{"formula": "PtFe2Cr3", "sg": "P3m1, #156", "xc": "DFT-PBEsol", "remark": "without LO-TO splitting", "maximum zone-center phonon frequency (no LO-TO splitting) [1/cm]": 336}
{"formula": "GaRh2YGe", "sg": "P4/nmm, #129", "xc": "DFT-r2SCAN", "remark": "without LO-TO splitting", "maximum zone-center phonon frequency (no LO-TO splitting) [1/cm]": 278}
{"formula": "Hg3CdS3Te", "sg": "R3m, #160", "xc": "PET-OMat-S (machine-learned potential)", "remark": "without LO-TO splitting", "maximum zone-center phonon frequency (no LO-TO splitting) [1/cm]": 240}
{"formula": "NiRu2Mo3", "sg": "P-6m2, #187", "xc": "DFT-HSE06", "remark": "without LO-TO splitting", "maximum zone-center phonon frequency (no LO-TO splitting) [1/cm]": 257}
{"formula": "Ba4CdO5", "sg": "I4/m", "xc": "MACE-MPA-0 (machine-learned potential)", "remark": "without LO-TO splitting", "maximum zone-center phonon frequency (no LO-TO splitting) [1/cm]": 317}
{"formula": "C4HClN2S2", "sg": "P21/c, #14", "case": "at 0.5 GPa", "xc": "rVV10", "remark": "without LO-TO splitting", "maximum zone-center phonon frequency (no LO-TO splitting) [1/cm]": 3081}
{"formula": "Ti4GeC2P", "sg": "P-6m2", "xc": "PET-MAD-S 1.6 (machine-learned potential)", "remark": "without LO-TO splitting", "maximum zone-center phonon frequency (no LO-TO splitting) [1/cm]": 578}
{"formula": "AgK5As2", "sg": "R-3m, #166", "xc": "DFT-r2SCAN", "remark": "without LO-TO splitting", "maximum zone-center phonon frequency (no LO-TO splitting) [1/cm]": 208}
{"formula": "Co2GaGe", "sg": "Fm-3m", "xc": "BEEF-vdW", "remark": "without LO-TO splitting", "maximum zone-center phonon frequency (no LO-TO splitting) [1/cm]": 209}
{"formula": "Pb2SnTi3O9", "sg": "P4/mmm", "xc": "MACE-MPA-0 (machine-learned potential)", "remark": "without LO-TO splitting", "maximum zone-center phonon frequency (no LO-TO splitting) [1/cm]": 675}
{"formula": "PdNiRu2Si2", "sg": "P4/mmm, #123", "xc": "DFT-PBEsol", "remark": "without LO-TO splitting", "maximum zone-center phonon frequency (no LO-TO splitting) [1/cm]": 374}
{"formula": "SbO2IF8", "sg": "P21/c, #14", "case": "at 4 GPa", "xc": "rVV10", "remark": "without LO-TO splitting", "maximum zone-center phonon frequency (no LO-TO splitting) [1/cm]": 753}